Calculated properties

Crystal	Symmetry	Theory	Result
SrSn2S3	P21/c	r2SCAN+rVV10 shifted to the HSE06 gap	RI (long-wavelength limit) 3.08; high-frequency relative permittivity 9.48; index of refraction at 589 nm 3.93; birefringence in the long-wavelength limit 0.271; birefringence at a wavelength of 589 nm 0.422; energy at which direct absorption first reaches 1 per micrometre 1.69 eV
Cs2Ag2CaCl6	C2/m	r2SCAN+rVV10	hole effective mass along the b axis 1.2 mₑ; hole effective mass m_h* at 15° from [100] 1.7 mₑ; hole effective mass at 15 degrees from the direction perpendicular to the ab plane 11 mₑ
orthorhombic Ba4InO	Cmcm	r2SCAN+rVV10	formation energy per atom -1.2 eV per atom
Zr7Bi	Fm-3m	r2SCAN meta-GGA	Re(ε) at 633 nm -1.0; Im(ε) at 633 nm 21